DFT results

Sc2 Ti1 Zn6(10-10) (P6/mmm), 12.8-Å-thick slab / r²SCAN / γ_surf 1.6 J/m^2
Ag1 Pd4 Sr1 (F-43m) / r2SCAN+SOC / density of states N(E) averaged over approximately E_F ± 0.4 eV 0.574 states/eV per atom